According to HSE, ZnAl2B6 in P6/mmm (P6/mmm order with 42% unlike pairs) (remark: doubtful: it includes the strain energy of another functional's geometry) has an E_rel (reference: P6/mmm ordering, 50% unlike pairs) of -3.969 meV atom⁻¹.